RbAgAlF6 [C2] (in the RbAgGaF6 lattice) was studied in PBEsol, where its lowest Γ-point phonon frequency excluding acoustic modes (imaginary reported as negative) equals 40.71 cm-1.
Within HSE06, Pb3Zr2SnO9 [P3m1] is found to have a V/N of 14.3 Å³/atom.
Ga5P2As3 [R3m] was studied in r²SCAN, where its V/N equals 21.7 Å³/atom.
In4AlGaP2As4 [Cm] (-1.5% (001) biaxial strain) was studied in HSE06 (remark: without LO-TO splitting), where its highest Γ-point phonon frequency equals 370 cm-1.
Within HISS+SOC, Ta2Au [P4/nmm] is found to have a V/N of 17.5 Å³/atom.
Within r2SCAN+D3(BJ)-ATM, LiICl2 [P6_3/mmc] is found to have a lowest Γ-point phonon frequency excluding acoustic modes (imaginary reported as negative) of -34.37 cm-1.
Within HSEsol, InAl7N5AsP2 [Pm] is found to have a hole eff. mass (directional harmonic avg.) of 0.369 mₑ and an enthalpy of mixing ΔH_mix from the Pm end members InAl7N5P3 and InAl7N5As3 of -4.596 meV/atom.
MgHg3S3Te [Pmn2_1] was studied in r²SCAN, where its conduction-band effective mass equals 0.09 mₑ.